Simulation summary

According to r2SCAN+rVV10, Ga4AlSb5 in Imm2 has a r2SCAN-BTE κl ∥ a at 300 K of 35.52 W m-1 K-1, a BTE-calculated b-direction phonon thermal conductivity κph at 300 K in r2SCAN of 28.55 W m-1 K-1, a c-axis κ_lat at 300 K from first-principles Boltzmann transport (r²SCAN) of 32.20 W m-1 K-1, a phonon mean free path at 50% cumulative lattice thermal conductivity at 300 K (BTE, r2SCAN) of 806.7 nm, a directionally averaged lattice thermal conductivity κl at 300 K for a monoisotopic composition (Peierls–Boltzmann equation, r2SCAN) of 32.73 W m-1 K-1 and a 4-phonon to total scattering rate ratio for heat-carrying modes (phonon BTE, r2SCAN, 300 K) of 22.1 %.
According to DFT (r2SCAN), HgZnTeS in R3m (remark: without scattering by electrons) has a r2SCAN-BTE κl ∥ a at 300 K of 2.33 W m-1 K-1, a BTE-calculated b-direction phonon thermal conductivity κph at 300 K in r2SCAN of 2.33 W m-1 K-1, a c-axis κ_lat at 300 K from first-principles Boltzmann transport (r²SCAN) of 1.30 W m-1 K-1, a directionally averaged lattice thermal conductivity κl at 300 K for a monoisotopic composition (Peierls–Boltzmann equation, r2SCAN) of 2.01 W m-1 K-1 and a largest eigenvalue of κ_lat (r2SCAN, phonon BTE, T = 300 K) of 2.33 W m-1 K-1.
According to DFT (r2SCAN), a (0001)-oriented RbSc₃Se₄ surface in P6₃/mmc has a surface energy σ of 0.44 J/m^2.
At the DFT (r2SCAN) level, Sc₃AlSi₂ in Immm shows a shear modulus G of 68 GPa and an elastic modulus (E) of 166 GPa.